Within B3LYP-D4/C-PCM, the second transition state (TS2) on the pathway in which HF$_{2}$⁻ attacks Ge(SiH$_{3}$)(OH)F-SiH$_{3}$ (a cluster representing SiGe) in water and breaks its Ge–Si bond (3 further explicit waters, etchant at 1 mol/L, associative path; at this point: Ge-Si breaks) is found to have a Ge–Si distance to the leaving group of 3.502 Å and an imaginary frequency magnitude of 86 cm-1. Within B3LYP-D4/C-PCM, the fourth intermediate in the aqueous oxidation of the Ge-Si bond of GeH(OH)2-SiH3 (a cluster model of SiGe) by H2O2 with F⁻ (3 further explicit waters, etchant at 1 mol/L, its parts already together, multistep oxidation; at this point: with the bond broken and nothing in its place) is found to have a Ge–Si distance to the leaving group of 6.590 Å.